Computed values

According to LDA, TlLi₂NaTe₃ (P4/mmm) (remark: doubtful) has a density of states within about 0.4 eV of the Fermi energy of 0.434 states/eV per atom.

At the EAM (force field) level, Mo₃W₂Ta (Cmm2) shows a minimum optical phonon frequency ω_min at the Γ point (imaginary modes negative) of 65.50 1/cm.

According to PBE, a Pb₃S₂Se(110) slab (I4/mmm) (t_film = 12.2 Å) has a valence band maximum below the vacuum level of 4.49 eV.

When bulk ZnO (hexagonal) is measured, the band gap is 3.2 eV (300 K, direct). At the PW91 level, the (001) surface of rock-salt ZnO (Fm-3m) (19.2 Å film) shows a calculated electronic band gap of 0.89 eV.